DFT results

BeCd₄Te₅ (I4̄, no. 82), selenium replacing tellurium (Se(Te)) (next to 4 Cd), substituted fraction x = 1/20
functional: MS2
theoretical largest gap near EF: 1.369 eV
theoretical E_gap (HOMO-LUMO): 1.369 eV

(010) K₂AuAgO₄ surface (Amm2, no. 38), 6.4 Å thick film
functional: HSE06 hybrid DFT
CBM depth below vacuum: 3.35 eV

TbRu₃B₂ (P6/mmm, no. 191), oxygen replacing boron (O(B)), 8.33% O doping
functional: DFT (PBEsol)
cell parameter a: 5.455 Å
c: 2.971 Å
avg. dopant–NN distance (6 neighbors): 2.142 Å
change in cell volume per atom: -0.065 %

Tl₅F₃Br₂ (C2/m, no. 12), sulfur replacing bromine (S(Br)), 16.7% S doping
functional: DFT (PBEsol)
remark: doubtful: the moment doesn't fit the electron count, so bands are partly filled on this k-mesh
total magnetic moment per cell: 0.833 Bohr magnetons
largest local spin magnetic moment μ_spin: 0.309 Bohr magnetons

(101̄0) PdNi₅ surface (P3̄m1, no. 164), 6.6 Å thick film
functional: HSE06 hybrid DFT
remark: doubtful: it includes the strain energy of another functional's geometry
surface energy: 1.65 J/m^2

Ag2S (Cmcm), Pb substituting for Ag (6-fold site), 1 in 16
functional: DFT (PBEsol)
cell parameter a: 4.615 Å
length of lattice vector b: 6.933 Å
c: 7.679 Å
avg. dopant–NN distance (2 neighbors): 2.929 Å
change in cell volume per atom: 1.996 %

(112̄0) Bi₂Sb₂Te₃ surface (R3̄m, no. 166), 4.4 Å thick film
functional: DFT-LDA
remark: doubtful
vacuum work function: 4.46 eV

TiPt₆Zn (P4/mmm, no. 123)
functional: DFT (PBEsol)
V/N: 14.7 Å3/atom

Cu₂GeTe₃ (Cm, no. 8), vanadium replacing germanium, substituted fraction x = 1/5
functional: DFT (PBEsol)
remark: doubtful: the average over energy may be far from the value at the Fermi level itself, and can even change the other way
density of states within about 0.4 eV of the Fermi energy: 0.286 states/eV per atom

TiNiAg (I4mm), (110) surface, 11.2 Å film
functional: r2SCAN meta-GGA
vacuum work function: 4.49 eV

RuNi2Cu (P4/mmm), (110) surface, 7.3 Å film
functional: BEEF-vdW
remark: doubtful: it includes the strain energy of another functional's geometry
surface energy: 2.26 J/m^2

RbBe4As3 (P4/mmm), neutral Rb vacancy, 32-atom cell, from the pure elements
functional: HSE06 hybrid DFT
remark: doubtful: it includes the strain energy of another functional's geometry
ΔEf: 2.09 eV

CuIrGeS₄ (Imma, no. 74), neutral sulfur vacancy defect (Vac(S)) (next to 1 Cu, 1 Ge and 2 Ir), 28-atom supercell, referenced to the pure elements
functional: MACE-MPA-0 (machine-learned potential)
ΔEf: 2.21 eV

NaLa2FeO6 (R-3), neutral La vacancy, 30-atom cell
functional: DFT (PBEsol)
remark: doubtful
theoretical largest gap near EF: 0.615 eV

(112̄0) LaYAsSb surface (R3m, no. 160), 4.3 Å thick film
functional: AM05
ionization potential (IP): 3.88 eV

La4As3Se (P2/c), neutral As-on-Se antisite, 32-atom cell
functional: MS0
density of states within about 0.4 eV of the Fermi energy: 0.240 states/eV per atom

SrCaIr₂Si₂ (P4mm, no. 99), neutral iridium vacancy defect (Vac(Ir)), 24-atom supercell, referenced to the pure elements
functional: PET-MAD-S 1.6 (machine-learned potential)
ΔEf: 2.47 eV

K₂PdNiH₆ (P3̄m1, no. 164)
functional: DFT-LDA
remark: doubtful: it includes the strain energy of another functional's geometry
formation energy: -0.34 eV/atom

Zr3O2, (10-11) film, about 12 Å thick, with Ti for the outermost Zr
functional: DFT (PBEsol)
largest local spin magnetic moment μ_spin: 0.237 Bohr magnetons

SrMg₂Zn₂O₅ (C2/m, no. 12)
functional: DFT (PBEsol)
remark: doubtful
directionally averaged hole effective mass (harmonic mean): 1.067 m_e

(112̄0) SrMgPd₄Sn₂ surface (R3̄m, no. 166), 9.0 Å thick film
functional: DFT (PBEsol)
surface energy: 1.03 J/m^2

chalcopyrite ZnSnAs₂ (I4̄2d, no. 122), titanium replacing tin (Ti(Sn)), 10% Ti doping
functional: HSE12
theoretical largest gap near EF: 1.377 eV
theoretical E_gap (HOMO-LUMO): 1.377 eV
experiment: undoped ZnSnAs2 (I-42d): band gap 0.67 eV

(110) FeCo₂Ni surface (P4mm, no. 99), 5.2 Å thick film
functional: HSE06 hybrid DFT
vacuum work function: 4.43 eV

(112̄0) Sc₂SbTe surface (R3m, no. 160), 8.1 Å thick film
functional: HSEsol
remark: doubtful: it includes the strain energy of another functional's geometry
surface energy: 0.89 J/m^2